Calculated properties

MgIn<sub>2</sub>SiN<sub>4</sub> (I-42m, #121); M06-SX; calculated smallest direct gap 2.982 eV